- tetragonal Li$_3$CuO$_3$ in P4$_2$/mnm: hybrid DFT (HSE06) computed minimum direct band gap 2.74 eV